DFT results

## Zr2Ni (I4/mcm), neutral Ni vacancy, 24-atom cell
DFT (LDA) results
mean outward relaxation of the nearest neighbours around the defect: -0.001 Å
largest displacement of a host atom: 0.076 Å

## hexagonal RbMgBO3 (No. 194), neutral Mg vacancy (V_Mg), 36-atom cell
DFT-r2SCAN results
mean outward relaxation of the nearest neighbours around the defect: 0.515 Å
largest displacement of a host atom: 0.569 Å

## hexagonal MoWSe4 (No. 187), neutral W vacancy (V_W), 24-atom cell
PBE+D3(BJ) results
mean outward relaxation of the nearest neighbours around the defect: -0.037 Å
largest displacement of a host atom: 0.053 Å

## tetragonal LaAlO3 (No. 140), neutral Al vacancy (V_Al), 40-atom cell
DFT-PBE results
mean outward relaxation of the nearest neighbours around the defect: 0.124 Å
largest displacement of a host atom: 0.168 Å

## trigonal Ti3CN2 (No. 164), neutral N on the C site (N_C), 24-atom cell
DFT-PBE results
mean outward relaxation of the nearest neighbours around the defect: 0.008 Å
largest displacement of a host atom: 0.014 Å

## Zn2SnGeO6 (R3), neutral Sn vacancy, 40-atom cell
DFT-PBE results
mean outward relaxation of the nearest neighbours around the defect: 0.144 Å
largest displacement of a host atom: 0.468 Å

## trigonal GeSi2C2Sn (No. 156), neutral Sn vacancy (V_Sn), 24-atom cell
DFT-PBE results
mean outward relaxation of the nearest neighbours around the defect: 0.044 Å
largest displacement of a host atom: 0.513 Å

## rhombohedral MgZn5O6 (No. 146), neutral O vacancy (V_O) (site 3 of 4), 24-atom cell
DFT-r2SCAN results
mean outward relaxation of the nearest neighbours around the defect: -0.134 Å
largest displacement of a host atom: 0.198 Å

## monoclinic GeSi2N4 (No. 9), neutral N vacancy (V_N) (site 4 of 4), 28-atom cell
DFT-PBE results
mean outward relaxation of the nearest neighbours around the defect: -0.067 Å
largest displacement of a host atom: 0.343 Å

## trigonal LiGaSSe (No. 156), neutral Li vacancy (V_Li), 36-atom cell
DFT-PBE results
mean outward relaxation of the nearest neighbours around the defect: -0.011 Å
largest displacement of a host atom: 0.217 Å

## orthorhombic NbW3Se8 (No. 25), neutral Se vacancy (V_Se) (site 1 of 4), 24-atom cell
r²SCAN+D3(BJ) results
mean outward relaxation of the nearest neighbours around the defect: -0.191 Å
largest displacement of a host atom: 0.257 Å

## tetragonal GeSi5N8 (No. 82), neutral Ge on the Si site (Ge_Si) (site 2 of 2), 28-atom cell
DFT-PBEsol results
mean outward relaxation of the nearest neighbours around the defect: 0.089 Å
largest displacement of a host atom: 0.090 Å